Simulation summary

Formula  Symmetry  System  Method  Result
Co5B2Si  Fmmm  Fe substituting for Co (3-fold site), 1 in 20  r²SCAN  energy of substitution 0.2 eV
HfZrInAl  P4mm  neutral Hf interstitial, 32-atom cell, from the pure elements  GGA-PBEsol  formation enthalpy 4.4 eV